DFT results

Al$_4$Ga$_5$ (I4/mmm, #139) / DFT-r2SCAN / mean Bader basin volume (Ga) 18.6 Å³ / mean Bader basin volume (Al) 14.3 Å³
Mg$_3$Sr (R$\bar{3}$m, #166) / DFT-r2SCAN / mean Bader basin volume (Sr) 24.4 Å³ / mean Bader basin volume (Mg) 31.4 Å³
Ga$_2$Sr$_3$Si$_3$ (Cmcm, #63) / DFT-r2SCAN / mean Bader basin volume (Sr) 20.5 Å³ / mean Bader basin volume (Ga) 24.9 Å³ / mean Bader basin volume (Si) 29.6 Å³
PdAg$_2$F$_7$ (C2/c, #15) / DFT-r2SCAN / mean Bader basin volume (Ag) 19.9 Å³ / mean Bader basin volume (Pd) 10.7 Å³ / mean Bader basin volume (F) 14.1 Å³
TlBS$_2$ (R$\bar{3}$m, #166) / DFT-r2SCAN / mean Bader basin volume (Tl) 30.9 Å³ / mean Bader basin volume (B) 3.7 Å³ / mean Bader basin volume (S) 25.4 Å³
ScBC (Immm, #71) / DFT-r2SCAN / mean Bader basin volume (Sc) 9.6 Å³ / mean Bader basin volume (B) 6.7 Å³ / mean Bader basin volume (C) 10.8 Å³
Zn$_7$AuLa$_2$ (P$\bar{4}$m2, #115) / DFT-r2SCAN / mean Bader basin volume (La) 23.0 Å³ / mean Bader basin volume (Au) 25.1 Å³ / mean Bader basin volume (Zn) 17.9 Å³
ZrCu2Al2 (I4/mmm) / DFT-r2SCAN / mean Bader basin volume (Zr) 15.6 Å³ / mean Bader basin volume (Cu) 22.3 Å³ / mean Bader basin volume (Al) 8.8 Å³